{"formula": "CrCs2O4", "sg": "Pnma, #62", "case": "(100) face, top layer Cs, then O, from the bulk band edges", "xc": "DFT-r2SCAN", "electron affinity χ [eV]": 2.25}